C$_{11}$H$_{15}$ClN$_4$O (P$\bar{1}$, No. 2) by r2SCAN+rVV10 shifted to the HSE06 gap => refractive index n (λ → ∞) 1.75, electronic part of the relative permittivity (ε$_{el}$) 3.05, n(589 nm) 1.80, long-wavelength birefringence 0.396, Δn at 589 nm 0.476, Abbe value 18